Simulation summary

With r²SCAN, we obtain for tetragonal Y4Au3Zn in P4/mmm (under biaxial strain of -3% in the (001) plane) a strain normal to the (001) plane of 3.407 %.
Calculations on tetragonal TiNi4Al5 in P4/mmm (under biaxial strain of +2% in the (001) plane) with r²SCAN yield a strain normal to the (001) plane of -2.071 %.
With r²SCAN, we obtain for tetragonal YTi2S4I in P4/mmm (under biaxial strain of -2% in the (001) plane) a strain normal to the (001) plane of 1.756 %.
With PBEsol, we obtain for GdCdAsO in P4/nmm (-2.4% biaxial strain in the (001) plane) a strain normal to the (001) plane of 2.137 %.
Calculations on tetragonal NbAlMo6 in P4/mmm (under biaxial strain of +3% in the (001) plane) with r²SCAN yield a strain normal to the (001) plane of -2.796 %.
With r²SCAN, we obtain for RuCuAl4 in P4/mmm (+2.25% biaxial strain in the (001) plane) a strain normal to the (001) plane of -1.993 %.
Calculations on tetragonal SrSb4O6Br2 in I4/mmm (under biaxial strain of +1.5% in the (001) plane) with HSE06+D3 yield a strain normal to the (001) plane of -2.419 %.
Calculations on YGe2 in I41/amd (+1% biaxial strain in the (001) plane) with r²SCAN yield a strain normal to the (001) plane of -0.684 %.
Calculations on tetragonal FeNi9Zn2 in P4/mmm (under biaxial strain of -2% in the (001) plane) with PBEsol yield a strain normal to the (001) plane of 2.438 %.
Calculations on sellaite (MgF2) (under biaxial strain of -2% in the (001) plane) with r²SCAN yield a strain normal to the (001) plane of 1.349 %.
Calculations on tetragonal RuCoSi in P4/nmm (under biaxial strain of +1.5% in the (001) plane) with PBEsol yield a strain normal to the (001) plane of -1.109 %.
Calculations on alpha-NbO2 (under biaxial strain of +0.5% in the (001) plane) with HSE06 yield a strain normal to the (001) plane of -0.384 %.